Calculated properties

- zinc-blende-type AlN alloyed with Ga at a cation fraction of 83.3%, relaxed lattice parameters and positions (zero stress), one Ga₄₀Al₈N₄₈ SQS, no configurational averaging: r2SCAN+rVV10 lattice constant a 4.468 Å
- decomposition of surface-bound SiBr(CH₃)₃ to surface-bound Si(CH₃)₃ and bromine adatom on Mo(110): rev-vdW-DF2 Si-Br distance in the transition state (breaking bond) 2.63 Å, magnitude of the transition state's imaginary frequency (rigid slab) 92 cm-1, net Bader charge on the adsorbate in the transition state -0.19 e, zero-point correction to the forward barrier -0.02 eV
- the gas-phase ion-pair formation e⁻ + (SiMeCl2)2 → CH3SiCl2SiCl2CH2⁺ (rearranged) + H⁻ + e⁻, parent molecule: 1,1,2,2-tetrachloro-1,2-dimethyldisilane: CCSD(T)//ωB97X-D3(BJ) (remark: not checked against measurements) thermochemical threshold energy at 0 K 9.43 eV
- reaction Ru(Me-amd)2(CO)2(g) + 6 Al(CH3)3(g) → RuAl6(s) + 2 CH3CHNCH3(g) + CH2NH(g) + HCN(g) + 2 CO(g) + 18 CH3(g), Me-amd: N,N'-dimethylacetamidinate: optB88-vdW//rev-vdW-DF2 (remark: this method missed its lab check, putting depositions too far uphill) electronic reaction energy 34.98 eV, reaction free energy with each gas at 1 bar (200 °C) 22.02 eV, reaction free energy with each gas at 1 bar (300 °C) 19.72 eV, reaction free energy with each gas at 1 bar (400 °C) 17.45 eV
- bare Ru(0001), reaction [C2H3O2]* + Ti(NMe2)4 → NMe2* + [C2H3O2]Ti(NMe2)3* (Ti(NMe2)4 = tetrakis(dimethylamido)titanium) at a full inhibitor layer of acetic acid (bound by AcOH → C2H3O2* + ½ H2; 7.6 per nm²), 1.57 nm² cell, gas at 10 Pa: transition-state theory on rev-vdW-DF2//r2SCAN+rVV10 (remark: not checked against measurements; a surface atom is drawn up, over an unknown barrier; from a constrained structure, not a true saddle; its electronic state is in doubt; the final products' energy is unknown; with estimated vibrations) log10 of the net rate per site in s⁻¹, ignoring competing reactions (150 °C) -76.1, log10 of the net rate per site in s⁻¹, ignoring competing reactions (250 °C) -62.9, log10 of the net rate per site in s⁻¹, ignoring competing reactions (350 °C) -53.9
- diamond (C), Pd substitutional (Pd_C), defect density 1e20 cm-3, -1 charge state, 3 unpaired spins, electron-phonon scattering not included: r2SCAN + T-matrix and Boltzmann transport (remark: this method missed its lab check on dopants that give free carriers; leaves out scattering by the defect's spin or reorientation) mean phonon-defect scattering rate from the force-constant change alone (4 THz) 0.25 ns⁻¹, mean phonon-defect scattering rate from the force-constant change alone (6 THz) 1.4 ns⁻¹, mean phonon-defect scattering rate from the force-constant change alone (8 THz) 5.2 ns⁻¹, mean phonon-defect scattering rate from the force-constant change alone (12 THz) 140 ns⁻¹, mean phonon-defect scattering rate from the force-constant change alone (16 THz) 140 ns⁻¹, mean phonon-defect scattering rate from the force-constant change alone (24 THz) 110 ns⁻¹
- amorphous In-Zn oxide (In:Zn = 1:2), 10 non-hydroxyl O atoms (those within 4 Å of the defect) at interstitial H (charge -1; as a hydroxyl; nearest metals Zn at 2.5 Å, Zn at 2.5 Å, Zn at 2.6 Å, Zn at 2.6 Å and In at 2.7 Å): r2SCAN (remark: not checked against measurements; a learned potential made the glass; it may ionize in a larger cell; metals trap two of the electrons, and in HSE06 such forms are almost never as stable as charge +1; without the cell's charged background, about 0.2 eV higher per unit of positive charge) mean initial-state O 1s binding-energy shift (relative to the same atoms without the defect) -0.27 eV
- cubic Au (space group Fm-3m, cubic), Au vacancy at the (111) intrinsic stacking fault, relative to the bulk site: r2SCAN (VASP) (remark: not checked against measurements) site energy (1.2 Å from the fault's middle, in hexagonal stacking) 0.058 eV, site energy (3.6 Å from the fault's middle, in cubic stacking) 0.024 eV, site energy (6.0 Å from the fault's middle, in cubic stacking) 0.006 eV, site energy (10.7 Å from the fault's middle, in cubic stacking) 0.000 eV